| crystal | space group | system | theory | remark | result | lab value |
|---|---|---|---|---|---|---|
| NbPd3 | P63/mmc | - | GGA-PBEsol | - | elastic stiffness constant C$_{33}$ 377.2 GPa; elastic stiffness constant C$_{44}$ 66.10 GPa; Poisson's ratio ν$_H$ in the Hill approximation 0.318; longitudinal wave speed c$_L$ in a polycrystal 5.534 km/s; shear sound speed (polycrystalline) 2.856 km/s; Debye temperature from elastic constants 386.1 K | - |
| In$_2$SeS | - | 2D sheet | r²SCAN | - | enthalpy of formation -0.68 eV atom⁻¹ | - |
| hcp cobalt | - | - | r²SCAN | doubtful | M$_{tot}$ per cell 61.2 μB | - |
| In$_2$Ga$_3$AsSb$_4$ (100) surface | No. 44 | 6.6 Å thick layer | HSE03 | - | calculated lowest direct bandgap 0.586 eV | - |
| Mg2Zn3S2Te3 | R3m | (11-20) surface, 6.3 Å film | GGA-PBEsol | - | specific surface energy 0.35 J m⁻² | - |
| Y$_2$RhGa$_3$ | No. 194 | - | GGA-PBEsol | - | mean density of states in a window of roughly ±0.4 eV centred on E$_F$ 0.637 states/eV per atom; Hill shear modulus 61.13 GPa; E$_{Hill}$ 153.5 GPa; elastic stiffness constant C$_{11}$ 164.3 GPa; elastic stiffness constant C$_{12}$ 64.29 GPa; elastic stiffness constant C$_{13}$ 68.72 GPa | - |
| Mn$_2$CoO$_6$ | - | 2D sheet | GGA-PBEsol | doubtful | electron affinity χ 7.44 eV | - |
| CaLa$_2$CrO$_6$ | No. 148 | - | GGA-PBEsol | - | mean density of states in a window of roughly ±0.4 eV centred on E$_F$ 0.368 states/eV per atom; spin polarization near E$_F$ 100 %; highest spin moment of any atom 1.693 μB | - |
| L12 Fe$_3$Ga | - | Cu$_{\mathrm{Ga}}$, site fraction 1/8 | PBEsol+DMFT | - | largest long-lived d-shell local moment in the paramagnetic state 1.666 μB; largest instantaneous d-shell magnetic moment 2.269 μB | - |
| VPt$_3$SSe$_7$ | No. 6 | neutral Se$_{\mathrm{Pt}}$ (site 3 of 3), supercell size: 24 atoms | rVV10 | - | mean density of states in a window of roughly ±0.4 eV centred on E$_F$ 0.383 states/eV per atom; spin polarization near E$_F$ 37.13 %; M$_{tot}$ per cell 2.711 μB; highest spin moment of any atom 1.366 μB | - |
| IrRhCo$_2$ (100) surface | No. 119 | 5.4 Å thick layer | HSE | - | mean density of states in a window of roughly ±0.2 eV centred on E$_F$ 0.382 states/eV per atom; spin polarization near E$_F$ -0.60 %; highest spin moment of any atom 2.275 μB | - |
| Hf$_2$TiRh$_3$ (101) surface | No. 123 | 8.8 Å thick layer | r²SCAN | - | work function 3.97 eV | - |
| B1 magnesium selenide | - | Hf$_{\mathrm{Mg}}$, site fraction 1/16 | GGA-PBEsol | doubtful: the moment doesn't fit the electron count, so bands are partly filled on this k-mesh | calculated widest gap in the density of states around E$_F$ 1.816 eV; calculated gap between the highest occupied and lowest unoccupied levels 0.000 eV | undoped MgSe (zinc blende, F-43m): band gap 4.05 eV (300 K) |
| Ta$_3$WSeTe$_7$ | No. 8 | - | r²SCAN+rVV10 | - | cell volume per atom 26.4 Å³ per atom | - |
| MgSnSi$_2$O$_6$ | - | 2D sheet | r²SCAN | - | a-axis lattice constant 4.760 Å; thickness excluding van der Waals radii 3.591 Å | - |
| Na$_3$Ba$_3$AsSb$_2$ | No. 189 | - | r²SCAN | - | enthalpy of formation -1.06 eV atom⁻¹ | - |
| Ca$_2$MoO$_5$ | No. 107 | - | rev-vdW-DF2 | - | median energy of optical transitions 7.000 eV | - |
| Pt$_2$In$_3$ | No. 164 | Fe$_{\mathrm{In}}$ (6-fold site), 16.7% Fe-doped | DFT-LDA | - | mean density of states in a window of roughly ±0.4 eV centred on E$_F$ 0.563 states/eV per atom; spin polarization near E$_F$ -47.09 %; M$_{tot}$ per cell 3.429 μB; highest spin moment of any atom 3.020 μB | - |
| Pd$_4$AuCu | - | film with its surfaces parallel to the (110) planes, ~12 Å thick | optPBE-vdW | - | mean density of states in a window of roughly ±0.2 eV centred on E$_F$ 1.328 states/eV per atom | - |
| Sr$_2$SbSnAs | No. 2 | - | HSE | - | calculated widest gap in the density of states around E$_F$ 0.654 eV; calculated gap between the highest occupied and lowest unoccupied levels 0.654 eV | - |
| BaAu$_2$Si (110) surface | No. 141 | 3.8 Å thick layer | r²SCAN | - | mean nearest-neighbour (NN) spacing 2.598 Å; slab thickness between the outermost nuclei 2.439 Å; minimum distance between any two atoms 2.389 Å | - |
| Ti$_6$ZnBi | No. 200 | - | r²SCAN+SOC | - | mean density of states in a window of roughly ±0.4 eV centred on E$_F$ 1.309 states/eV per atom | - |
| Mo$_3$B$_2$ | No. 127 | - | BEEF-vdW | - | mean density of states in a window of roughly ±0.4 eV centred on E$_F$ 0.541 states/eV per atom | - |
| dibarium nitride (11$\bar{2}$0) surface | No. 166 | 9.9 Å thick layer | GGA-PBEsol | - | specific surface energy 0.35 J m⁻² | - |